Task: estimate the r²SCAN result for C at the coincidence interface of Cu(111) with Mo(110) (one solute atom per 1.11 nm², matched at 10:8 surface cells, rotated by 5.3°, Mo strained by 0.3% and -1.7%) (remark: not checked against measurements; an idealized interface, with no sites tried inside the Mo; the conductor would break within itself first).
Answer: free-surface segregation energy from an interstitial site in bulk Cu (negative if bound) (solute on the Mo fracture surface) -2.76 eV